We ran PBEsol on Co migration along the hcp Ru (11-22)[1-100] symmetric tilt GB (remark: the same calculation in r2SCAN missed its lab check) and found that its Em of the substitutional Co–Ru vacancy pair along [1-100] is 2.05 eV, its Em of the substitutional Co–Ru vacancy pair along [11-2-3] is 1.36 eV, its Em of the Co interstitial/interstitialcy along [1-100] is 2.93 eV and its Em of the Co interstitial/interstitialcy along [11-2-3] is 2.64 eV.